Simulation summary

WC run on BaAl2SnO6 (R32), at 2.5 GPa (remark: doubtful: the gap is so narrow that the bands may be inverted) finished: mean electron mass = 0.18 m_e
r2SCAN meta-GGA run on AlY3O6 (R3) finished: mean electron mass = 0.62 m_e
DFT (PBEsol) run on NbLuO4 (P-4m2), pressure: 8 GPa (remark: doubtful) finished: mean electron mass = 0.56 m_e
PBE+D3 run on Ge2N2O (Imm2) finished: mean electron mass = 0.34 m_e
PBE+D3(BJ) run on AlB5N6 (P-6m2) finished: mean electron mass = 0.70 m_e
vdW-DF-cx run on SnMg2SiN4 (I-4) finished: mean electron mass = 0.26 m_e
DFT (PBEsol) run on Al4PAs2Sb (P3m1) finished: mean electron mass = 0.18 m_e
LAK run on NbTaNa2O6 (Pmm2), pressure: 9 GPa (remark: doubtful) finished: mean electron mass = 0.48 m_e
r2SCAN meta-GGA run on V6Na3N11 (P4bm), -3% uniaxial deformation along [100], cell otherwise fixed finished: mean electron mass = 1.94 m_e
DFT (PBE) run on AlGa2InO6 (Cm), +1% [001] uniaxial strain finished: mean electron mass = 0.24 m_e
DFT (PBEsol) run on ScBN2 (R3m) finished: mean electron mass = 1.27 m_e
DFT (PBEsol) run on ScAlIn2O6 (R3), +1.2% biaxial strain in the (10-10) plane finished: mean electron mass = 0.32 m_e
DFT (PBEsol) run on PbBa4O5 (I4/mmm) finished: mean electron mass = 0.28 m_e
DFT (PBEsol) run on SnPbCs2Cl6 (P4/mmm), [110]–[001] shear strain: +5.4% finished: mean electron mass = 0.21 m_e
DFT-LDA run on NiCdMg4O6 (P2/m) finished: mean electron mass = 2.10 m_e
DFT (PBE) run on ZrTi2Ba3O9 (Cmmm) finished: mean electron mass = 0.66 m_e
DFT (PBE) run on ordered Hf0.5Ti0.5O2 (P-421m), +1% uniaxial deformation along [100], cell otherwise fixed (remark: doubtful) finished: mean electron mass = 3.22 m_e
r2SCAN meta-GGA run on SnCdO3 (R32), (0001) in-plane biaxial strain of -1.5% finished: mean electron mass = 0.20 m_e
DFT (PBE) run on SiC (P3m1) finished: mean electron mass = 0.35 m_e; vs measured: SiC (α, wurtzite, P63mc): electron mass = 0.6 m_e
DFT (PBEsol) run on TiGe2O6 (C2), +3% uniaxial deformation along [001], cell otherwise fixed finished: mean electron mass = 1.50 m_e
DFT (PBE) run on HfTi3O8 (C222), -1.2% uniaxial strain along [010] finished: mean electron mass = 0.64 m_e
DFT-LDA run on SnBa2GeS4, free-standing 2D crystal finished: mean electron mass = 0.29 m_e
DFT (PBE) run on Pb2HfGeN4 (Cm) finished: mean electron mass = 0.55 m_e
r2SCAN+D3(BJ) run on SbI3 (P63), -1.2% [11-20] uniaxial strain finished: mean electron mass = 0.48 m_e